Calculated properties

crystal & case & method & remark & result \\
\hline
α-cristobalite SiO2(101) surface with 4.9 single silanol groups per nm² & band of the Si-O stretch of O bonded to Si and Ta (mixed with the Ta-O stretch of O bonded to Si and Ta; one mode per cell) at the reacting site after the step Ta-O-H* + HfCl4 → Ta-O-HfCl3* + HCl (earlier: TaCl5 binds at O-H and loses Cl as HCl, then H2O replaces the grafted group's Cl with OH, releasing HCl (four times)), cell area 1.6 nm² & r²SCAN+rVV10 & the product may have lower forms & average interatomic distance in the bonds that stretch 1.617 Å; Cartesian IFC between the bonded atoms in the bond direction 24.1 eV/Å²; relative contribution of the named vibration to the band 50 % \\
a-GaZnO (Ga:Zn = 5:1) & Ga atom (bonded to 4 O; 2.68 Å from the defect) at interstitial H (charge +1; as a hydroxyl; nearest metals Ga at 2.5 Å, Ga at 2.6 Å, Ga at 2.6 Å, Ga at 2.7 Å and Ga at 3.3 Å) & LAK on r²SCAN geometries & such values missed their lab check; a learned potential made the glass; includes a lasting rearrangement of the glass & quadrupole interaction constant C_Q of the ⁷¹Ga nucleus 19.4 MHz \\
cubic diamond (carbon) & Se–vacancy pair, minimum-energy geometry along the jump path & DD-r²SCAN & depends on the cell's size; a rival form or path lies close; the same calculation in r2SCAN missed its lab check & algebraically smallest eigenvalue of P_ij, the elastic dipole tensor, in the 0 charge state (positive if the crystal expands) -20.8 eV; intermediate principal elastic dipole component, charge 0 (sign convention: positive = expansive) 31.7 eV; highest principal component of the elastic dipole tensor, P_max (charge state 0, positive for expansion of the host) 31.7 eV \\
amorphous In-Ga oxide (In:Ga = 1:5) & O atom (bonded to 1 In and 2 Ga; 3.00 Å from the defect) at interstitial H (charge -1; as a hydroxyl; nearest metals Ga at 2.4 Å, In at 2.6 Å, Ga at 2.7 Å, Ga at 2.9 Å and Ga at 2.9 Å) & LAK on r²SCAN geometries & such values missed their lab check; a learned potential made the glass; metals trap two of the electrons, and in HSE06 such forms are almost never as stable as charge +1 & oxygen-17 quadrupolar coupling C_Q 4.25 MHz \\
rutile germania & oxygen divacancy, charge +1, spin 1/2, about C2h symmetry, nucleus: O with 3 Ge at 1.87 to 1.88 Å, 4.36 Å from the atom with the most spin, mean of 4 alike & HSE06 & - & isotropic ¹⁷O HFCC -5.03 MHz; anisotropic ¹⁷O hyperfine coupling constant b (A∥ = a + 2b) -0.75 MHz; eQV_zz/h at the ¹⁷O nucleus 7.92 MHz; η_Q 0.07; Voronoi atomic spin population ρ 0.004 electrons; s-orbital spin population in the atom's PAW sphere 0.001 electrons \\
bare Pt(111) slab & Cl atom (in Cl3Ti; bonded to Ti, and to Pt of the surface; one of 2 alike) of the adsorbed product of the step TiCl4 → TiCl3* + Cl*, 0.94 nm⁻² coverage & r²SCAN on r²SCAN+rVV10 geometries & the program warned about the relaxation's electronic state; the product may have lower forms & ground-state Bader charge of Cl -0.49 e; final-state Bader charge of Cl, including the core-hole charge 0.02 e; screening electrons gained by the adsorbate with the core hole (Bader count, which overstates charge transfer) 0.65 \\
rearranged form of amorphous HfO2 with F, then modified (O replaced by 2 F: 1.7 per nm²) & recoil ejection of HfF from the surface, Hf at z_top − 1.76 Å (z_top = highest atom), HfF kicked as one unit along the outward normal, bonded to the surface via 1 Hf-O and 6 Hf-F, A = 1.19 nm², T = 0 K & r2SCAN & not checked against measurements; a learned potential made the glass & energy required to fully detach neutral HfF without re-optimisation of either fragment 21.89 eV \\
reaction Ir(EtCp)(chd)* → Ir(cyclo[CH2CHCHCHCHCH])(EtCp)* + H* on Ir(100) & chd: 1,3-cyclohexadiene & harmonic transition-state theory on r²SCAN+rVV10//rev-vdW-DF2 & the same calculation in rev-vdW-DF2 missed its lab check on barriers & log10 of the reactive sticking coefficient at 300 °C 0.0 \\